Task: estimate the DFT-PBE result for In2Al2PNSb2 (P3m1, #156) (2 + 2 superlattice).
Answer: density 4.678 g/cm³, mean distance to the nearest neighbour 2.349 Å, lattice constant a 4.151 Å, lattice constant c 27.22 Å, mean distance from N to its nearest neighbour 1.868 Å and mean distance from P to its nearest neighbour 2.382 Å

Q: What does DFT-PBE give for YNiC2 (Amm2, #38)?
A: The density of states within about 0.4 eV of the Fermi level is 0.311 states/eV per atom.